DFT results

DFT (r2SCAN) run on MgHg2Zn3Te6 [#25], pressurized to 4 GPa finished: electron band mass = 0.10 m_0
DFT (r2SCAN) run on Li2Lu2Pd2SnSi [#160], at the lattice parameters of Li2Lu2Pd2SiGe finished: electron band mass = 0.44 m_0
hybrid DFT (HSE06) run on In2PbS5 [#1], at the lattice parameters of In2SnS5 finished: electron band mass = 0.36 m_0
r²SCAN+D4 run on C2N2Te3 [#62] finished: electron band mass = 0.63 m_0
r²SCAN+D3(BJ) run on β-PbO finished: electron band mass = 0.34 m_0
DFT-LDA run on Ge8H19AlCl2N2 [P21] (remark: doubtful) finished: electron band mass = 2.02 m_0
r²SCAN+D3(BJ) run on C6H8N2O2Se [P21/c], on the lattice of C6H8N2O2S finished: electron band mass = 1.49 m_0
hybrid DFT (HSE06) run on Rb2MgBr2Cl2 [#139] finished: electron band mass = 0.37 m_0
DFT (PBEsol) run on NiO [#166], under uniaxial strain of +1.5% in the [1-100] direction, other dimensions fixed (remark: doubtful) finished: electron band mass = 0.92 m_0
DFT (PBEsol) run on Mg2Hg3ZnS6 [#156] finished: electron band mass = 0.09 m_0
DFT (r2SCAN) run on CaPb2Hf3O9 [Cmmm] finished: electron band mass = 0.58 m_0
DFT (PBEsol) run on Li2TlGaSe4 [#121] finished: electron band mass = 0.13 m_0
BLYP run on KCN [#160], pressurized to 10 GPa finished: electron band mass = 0.79 m_0
WC run on AgAlS2 [#166] (remark: doubtful) finished: electron band mass = 0.24 m_0
DFT (PBEsol) run on BiTaO4 [#141] finished: electron band mass = 0.49 m_0
hybrid DFT (HSE06) run on Ca2MnSbO6 [#12], strained +2.4% in shear between [001] and [010] (remark: not the ground state) finished: electron band mass = 1.36 m_0
DFT (PBEsol) run on Ba2GaO3Br [#129], at the lattice parameters of Ba2InO3Br finished: electron band mass = 0.32 m_0
DFT (r2SCAN) run on Zn4AlGaO7 [#194] finished: electron band mass = 0.25 m_0
DFT (r2SCAN) run on SbIn3Te6 [P21/m] finished: electron band mass = 0.29 m_0
DFT (r2SCAN) run on SrHfF6 [#148] finished: electron band mass = 0.66 m_0
hybrid DFT (HSE06) run on Ba2SiTeSe3 [#11] finished: electron band mass = 0.58 m_0
DFT (PBEsol) run on Pb7Se3Te4 [#166], +1.6% uniaxial deformation along [0001] finished: electron band mass = 0.12 m_0
DFT (PBEsol) run on Sr2SbI [R-3m] finished: electron band mass = 0.36 m_0
GLLB-SC run on BAlN2 [#29] finished: electron band mass = 0.57 m_0
DFT (PBEsol) run on Fr4Mg2Se3O [#8] finished: electron band mass = 0.21 m_0
TASK run on RbKNaSb [#186] finished: electron band mass = 0.27 m_0
HSE06+D3 run on GaSF [#156], pressurized to 1 GPa finished: electron band mass = 0.27 m_0
HSE06+D3 run on CF5NS2 [#2] finished: electron band mass = 4.48 m_0
PBEsol+D3 run on BSe [R-3m], at 2 GPa finished: electron band mass = 0.32 m_0
r²SCAN+rVV10 run on HfSn2S3Se3 [#146] finished: electron band mass = 0.49 m_0
rev-vdW-DF2 run on ZnTe [#166] finished: electron band mass = 0.13 m_0 [observed: ZnTe (F-43m): electron mass 0.12 m_e (weighted average over directions)]
DFT (PBEsol) run on Pb2NbIrO6 [#225], at the lattice parameters of Ba2NbIrO6 finished: electron band mass = 0.27 m_0